Calculated properties

| Formula | Space group | Method | Bulk elastic modulus [GPa] |
|---|---|---|---|
| ScInN2 | P4/nmm | PBEsol | 194 |